Calculated properties

Crystal, Case, Functional, Remark, Result
"Si-N bond breaking by H2O (H₃PO₄-assisted, aqueous, Si3N4 cluster model SiF₃-NHSi(OH)₃)", "3 additional explicit H₂O, etchant at 1 mol L⁻¹, associative reaction path", ωB97M-V/SMD//B3LYP-D4, this method missed its lab check; ωB97M-V's Si-N barriers are far below those from measured etch rates, "Gibbs energy barrier at 25 °C (largest rise from the reactants or any minimum reached first) 63.0 kJ/mol; log10 of the Eyring rate per bond in s⁻¹ (25 °C, 1 mol/L of etchant) 1.7"
the aqueous oxidation of the Ge-Si bond of Ge(OH)2F-SiH3 (a cluster model of SiGe) by HO2⁻, "3 further explicit waters, etchant at 1 mol/L, multistep oxidation", ωB97M-V/C-PCM//B3LYP-D4, "this method missed its lab check; another path, with a much lower barrier, may be taken instead; ωB97M-V's barriers for Ge and SiGe are far above those from measured etch rates", "Gibbs energy barrier at 25 °C (largest rise from the reactants or any minimum reached first) 36.7 kJ/mol; log10 of the Eyring rate per bond in s⁻¹ (25 °C, 1 mol/L of etchant) 6.4"
the aqueous cleavage of the Hf-O bond of Hf(OH)3-OHf(OH)3 (a cluster model of HfO2) by HF, "3 further explicit waters, etchant at 1 mol/L, an alternative to the lowest path found, a path on which the metal first binds the new group", ωB97M-V/SMD//B3LYP-D4, "this method missed its lab check; the metal has fewer neighbors than in many solids, so may react far more easily than its film; the metal may hold too few waters; ωB97M-V's barriers on metals are below measured ones; forms with a further bridge, which can be much lower, were left out", Gibbs energy barrier at 25 °C (largest rise from the reactants or any minimum reached first) 58.2 kJ/mol
"water-only wet etch step on an oxidized Nb nitride surface (cluster NbO(OH)₂-NHNbO(OH)₂, Nb-N bond hydrolyzed)", "model with 3 extra explicit waters, bond hydrolysis in pure water", ωB97M-V/C-PCM//B3LYP-D4, "this method missed its lab check; the metal has fewer neighbors than in many solids, so may react far more easily than its film; the metal may hold too few waters; ωB97M-V's barriers on metals are below measured ones; forms with a further bridge, which can be much lower, were left out", "Gibbs energy barrier at 25 °C (largest rise from the reactants or any minimum reached first) 31.1 kJ/mol; log10 of the Eyring rate per bond in s⁻¹ (25 °C, in pure water) 7.3"
aluminum–oxygen bond rupture by the combined action of HF and H₃O⁺ in water for the Al(OH)₂(H₂O)–OSi(OH)₃ cluster representing aluminum silicate, "extra explicit H2O: 3, etchant: 1 mol/L, preassociated, pathway: metal binds incoming ligand first", DLPNO-CCSD(T)/CBS//B3LYP-D4 plus ωB97M-V/SMD solvation, "this method missed its lab check; the metal has fewer neighbors than in many solids, so may react far more easily than its film; the metal may hold too few waters; ωB97M-V's barriers on metals are below measured ones; forms with a further bridge, which can be much lower, were left out", "Gibbs energy barrier at 25 °C (largest rise from the reactants or any minimum reached first) 69.6 kJ/mol; log10 of the Eyring rate per bond in s⁻¹ (25 °C, 1 mol/L of preassociated etchant) 0.6"
Si–Si bond cleavage in the silicon cluster model SiH₃-SiH₃ by OH⁻ in aqueous solution, "no further explicit waters, etchant at 1 mol/L, associative path", PBE0-D3(BJ)/SMD//B3LYP-D4, this method missed its lab check; the vibrations don't confirm a saddle; with so few waters the barrier may be far off, "Gibbs energy barrier at 25 °C (largest rise from the reactants or any minimum reached first) 30.7 kJ/mol; log10 of the Eyring rate per bond in s⁻¹ (25 °C, 1 mol/L of etchant) 7.4"
the aqueous oxidation of the Si-H bond of Si(SiH3)(OH)2-H (a cluster model of silicon) by H2O2 with NH3, "3 further explicit waters, etchant at 1 mol/L, its parts already together, multistep oxidation", ωB97M-V/SMD//B3LYP-D4, this method missed its lab check, "Gibbs energy barrier at 25 °C (largest rise from the reactants or any minimum reached first) 76.8 kJ/mol; log10 of the Eyring rate per bond in s⁻¹ (25 °C, 1 mol/L of preassociated etchant) -0.7"
Si–N bond cleavage by aqueous H₂F₃⁻ in the silicon nitride cluster model Si(NH₂)(OH)₂-NHSiH₃, "3 additional explicit H₂O, etchant at 1 mol L⁻¹, associative reaction path", ωB97M-V/C-PCM//B3LYP-D4, "this method missed its lab check; probably overstates the barrier, as another protonated group would leave first; ωB97M-V's Si-N barriers are far below those from measured etch rates", "Gibbs energy barrier at 25 °C (largest rise from the reactants or any minimum reached first) 43.2 kJ/mol; log10 of the Eyring rate per bond in s⁻¹ (25 °C, 1 mol/L of etchant) 5.2"
aqueous cleavage of the Si-O bond of Si(CH3)2(OH)-OH (a cluster model of a low-k organosilicate) by OH⁻, "3 additional explicit H₂O, etchant at 1 mol L⁻¹, associative reaction path", ωB97M-V/C-PCM//B3LYP-D4, this method missed its lab check, "Gibbs energy barrier at 25 °C (largest rise from the reactants or any minimum reached first) 64.2 kJ/mol; log10 of the Eyring rate per bond in s⁻¹ (25 °C, 1 mol/L of etchant) 1.5"
the aqueous cleavage of the Si-O bond of SiF3-OHf(OH)3 (a cluster model of a silicate of Hf) by water, "3 further explicit waters, in pure water, an alternative to the lowest path found, associative path", PBE0-D3(BJ)/SMD//B3LYP-D4, "this method missed its lab check; the metal has fewer neighbors than in many solids, so may react far more easily than its film; the metal may hold too few waters; forms with a further bridge, which can be much lower, were left out", Gibbs energy barrier at 25 °C (largest rise from the reactants or any minimum reached first) 45.7 kJ/mol
the aqueous cleavage of the Si-N bond of SiF3-N(CH3)SiH3 (a cluster model of SiCN) by H3PO4, "3 further explicit waters, etchant at 1 mol/L, associative path", ωB97M-V/SMD//B3LYP-D4, "this method missed its lab check; rough, as its top isn't a saddle; ωB97M-V's Si-N barriers are far below those from measured etch rates", "Gibbs energy barrier at 25 °C (largest rise from the reactants or any minimum reached first) 49.1 kJ/mol; log10 of the Eyring rate per bond in s⁻¹ (25 °C, 1 mol/L of etchant) 4.2"
aqueous-phase Si–N bond cleavage by H2O in the silicon nitride model cluster SiF₃-NHSiH₃, "microsolvated by 4 additional waters, in pure water, associative channel", LC-ωPBE-D3(BJ)/SMD//B3LYP-D4, "this method missed its lab check; rough, as its top isn't a saddle; ωB97M-V's Si-N barriers are far below those from measured etch rates", "Gibbs energy barrier at 25 °C (largest rise from the reactants or any minimum reached first) 26.7 kJ/mol; log10 of the Eyring rate per bond in s⁻¹ (25 °C, in pure water) 8.1"
aqueous-phase scission of the tin–oxygen bond in SnF₃-OSn(OH)₃ (a molecular model for SnO₂) by HF, "1 M etchant, 3 more waters treated explicitly, bond from the metal to the incoming group forms first", PBE0-D3(BJ)/SMD//B3LYP-D4, "this method missed its lab check; the metal has fewer neighbors than in many solids, so may react far more easily than its film; the metal may hold too few waters; ωB97M-V's barriers on metals are below measured ones; forms with a further bridge, which can be much lower, were left out", "Gibbs energy barrier at 25 °C (largest rise from the reactants or any minimum reached first) 65.3 kJ/mol; log10 of the Eyring rate per bond in s⁻¹ (25 °C, 1 mol/L of etchant) 1.4"
H₃O⁺-mediated acid hydrolysis of SiH₃-H at the silicon–hydrogen bond in aqueous media, "3 additional explicit water molecules, 1 M etchant, direct pathway without adduct formation", DLPNO-CCSD(T)/CBS//B3LYP-D4 plus ωB97M-V/SMD solvation, "this method missed its lab check; probably too high, as the hydronium must stay beside the bond", "Gibbs energy barrier at 25 °C (largest rise from the reactants or any minimum reached first) 137.9 kJ/mol; log10 of the Eyring rate per bond in s⁻¹ (25 °C, 1 mol/L of etchant) -11.4"
Si–Ge bond cleavage in Si(GeH₃)(OH)₂-GeH₃ (a cluster model of SiGe) by OH⁻ in aqueous solution, "6 additional explicit H₂O, etchant at 1 mol L⁻¹, associative reaction path", r²SCAN-D4/SMD//B3LYP-D4, this method missed its lab check; ωB97M-V's barriers for Ge and SiGe are far above those from measured etch rates, "Gibbs energy barrier at 25 °C (largest rise from the reactants or any minimum reached first) 59.5 kJ/mol; log10 of the Eyring rate per bond in s⁻¹ (25 °C, 1 mol/L of etchant) 2.4"
the aqueous oxidation of the Ge-Si bond of GeH(SiH3)(OH)-SiH3 (a cluster model of SiGe) by H2O2 with HCl, "3 further explicit waters, etchant at 1 mol/L, its parts already together, multistep oxidation", LC-ωPBE-D3(BJ)/SMD//B3LYP-D4, this method missed its lab check; ωB97M-V's barriers for Ge and SiGe are far above those from measured etch rates, "Gibbs energy barrier at 25 °C (largest rise from the reactants or any minimum reached first) 116.1 kJ/mol; log10 of the Eyring rate per bond in s⁻¹ (25 °C, 1 mol/L of preassociated etchant) -7.5"